At the r²SCAN level, W2Mn3Co (space group R-3m) (on the lattice of Nb2Mn3Co) shows an average nearest-neighbor distance ⟨dNN⟩ of 2.490 Å and a mean distance d_avg of the 16 nearest atoms from the W site of 2.828 Å. According to GGA-PBEsol, MgTa4InC2 (magnesium tantalum indium carbide) (space group P-6m2) has a formation energy per atom of -0.4 eV/atom.